First-principles data

C₆H₁₂P₂O₈ (P-1) | r2SCAN+D3(BJ) | calculated energy band gap: 2.08 eV
LiCu₄In intermetallic (F-43m) | r2SCAN-L | calculated energy band gap: 0.00 eV